Simulation summary

Formula  Symmetry  System  Method  Valence band maximum below the vacuum level [eV]
(010) ZrCaO3 surface  Cmcm  20.7 Å film  DFT-HSE06  3.81
Ag2ClBr  Fmm2  (100) surface, 11.2 Å film  DFT-r2SCAN  6.41
(100) ZrMgN2 surface  Pnma  9.6 Å film  DFT-r2SCAN  4.30
(11-20) MoBaF6 surface  R-3m  7.5 Å film  BEEF-vdW  5.57
(11-20) GaBAs2 surface  P3m1  11.0 Å film  PBEsol+D3(BJ)  4.49
ZrO2  -  (001)-oriented slab, about 8 Å thick, with S for the outermost O  DFT-PBEsol  6.68
MgSO4  I41/amd  (110) surface, 7.0 Å film  DFT-r2SCAN  8.25
(110) GeSiC surface  I41md  7.1 Å film  r²SCAN+SOC  5.33